Calculated properties

K2BaTa3O9 (space group P-3m1, #164), Zr dopant on a Ta site (Zr_Ta) (site 2 of 2), 1 in 6 by rMS-RPBEl (remark: doubtful: it includes the strain energy of another functional's geometry) => substitution energy E_sub -2.17 eV
Ba4ZnIn2 (space group I4/mmm, #139), Pb dopant on an In site (Pb_In), 1 in 8 by SevenNet-l3i5 (machine-learned potential) => substitution energy E_sub -0.42 eV
Sn3PtS6Te2 (space group Cm), Ga substituting for Sn (next to 4 S and 2 Te), 1 in 12 by PBEsol => substitution energy E_sub -0.04 eV
Zn3Ta2O8 (space group C2/c, #15), Pd dopant on a Ta site (Pd_Ta), 1 in 4 by PBEsol => substitution energy E_sub 10.04 eV
cubic Laves phase NbCr2, Pd dopant on a Cr site (Pd_Cr), 1 in 16 by PBEsol => substitution energy E_sub 0.31 eV
Ca2CoCuN2 (space group Pmmm), Ni substituting for Co, 1 in 4 by HSE06 (remark: doubtful: it includes the strain energy of another functional's geometry) => substitution energy E_sub 0.64 eV
Cu2HgSiSe2Te2 (space group C2), Sb substituting for Te, 1 in 8 by HSE06 => substitution energy E_sub 1.21 eV
Pt5ZnAs (space group P4/mmm, #123), P dopant on an As site (P_As), 1 in 4 by MACE-MPA-0 (machine-learned potential) => substitution energy E_sub -0.61 eV
NbVC (space group P3m1, #156), P dopant on a C site (P_C) (next to 6 V), 1 in 12 by SOGGA11 (remark: doubtful: it includes the strain energy of another functional's geometry) => substitution energy E_sub 1.05 eV
Ca4IrO6 (space group R-3c, #167), Rh dopant on an Ir site (Rh_Ir), 1 in 4 by PBEsol => substitution energy E_sub -0.34 eV
magnesium cyanamide (space group R-3m, #166), Co dopant on a Mg site (Co_Mg), 1 in 16 by HSE06 (remark: doubtful: two programs disagree under PBEsol) => substitution energy E_sub 2.19 eV
ordered Ge0.75Si0.25 (space group Pmc2_1, #26), As dopant on a Ge site (As_Ge) (site 3 of 3), 1 in 24 by PBEsol => substitution energy E_sub 0.43 eV
titanium monosulfide (space group P-6m2, #187), Au dopant on a Ti site (Au_Ti), 1 in 18 by PBEsol => substitution energy E_sub 4.62 eV
Sb2AsSe2 (space group C2/m, #12), Bi dopant on a Sb site (Bi_Sb) (3-fold site), 1 in 12 by OFR2 (remark: doubtful: it includes the strain energy of another functional's geometry) => substitution energy E_sub -0.14 eV
WMo2VTe8 (space group P-6m2, #187), Sb dopant on a W site (Sb_W), 1 in 4 by r²SCAN+rVV10 (remark: doubtful) => substitution energy E_sub 2.63 eV
calcium selenite (space group P2_1/c, #14), Sb dopant on a Se site (Sb_Se), 1 in 8 by LDA (remark: doubtful: it includes the strain energy of another functional's geometry) => substitution energy E_sub 0.51 eV
barium indate (space group Ima2, #46), Pb dopant on an In site (Pb_In) (6-fold site), 1 in 8 by optPBE-vdW (remark: doubtful: it includes the strain energy of another functional's geometry) => substitution energy E_sub 1.81 eV
Ca3VN3 (space group Cmcm, #63), Pb dopant on a vanadium site (Pb_V), 1 in 4 by LDA (remark: doubtful: it includes the strain energy of another functional's geometry) => substitution energy E_sub 4.37 eV
Pd12Zn3Bi (space group P4/mmm, #123), Al dopant on a Zn site (Al_Zn) (site 2 of 2), 1 in 6 by PET-MAD-S 1.6 (machine-learned potential) => substitution energy E_sub -1.09 eV
MgScZr2C (space group P4/mmm, #123), Si dopant on a C site (Si_C), 1 in 6 by BEEF-vdW (remark: doubtful: it includes the strain energy of another functional's geometry) => substitution energy E_sub 2.23 eV
HfCoSi (space group Pnma, #62), Bi dopant on a Co site (Bi_Co), 1 in 8 by PET-OMat-S (machine-learned potential) => substitution energy E_sub 4.81 eV
Cu3Au-type Ni3Sn, Ca dopant on a Sn site (Ca_Sn), 1 in 8 by HSE06 => substitution energy E_sub 1.76 eV
Hf2InTe4 (space group P2/m, #10), Ta dopant on a Hf site (Ta_Hf) (site 1 of 2), 1 in 8 by r²SCAN+SOC (remark: doubtful: it includes the strain energy of another functional's geometry) => substitution energy E_sub 1.97 eV
K3WO3F3 (space group #146), substitutional Rb impurity at the K site (site 2 of 3), 1 of 12 replaced by PBEsol => substitution energy E_sub 0.21 eV